O at the Σ9 (114)[1-10] symmetric tilt grain boundary in bcc Mo, interstitial occupancy, solute areal density of 1.19×10¹⁴ cm⁻²; LAK + Landauer transport (remark: the same calculation in r2SCAN missed its lab check on pure metals' clean boundaries); Δγ_GB (specific resistance change from the clean GB): 0.093 fΩ m²; RA: 1.05 fΩ m²; average electron reflection coefficient: 55.4 %; specific Landauer conductance (per unit area): 0.5283 ×10¹⁵ S/m²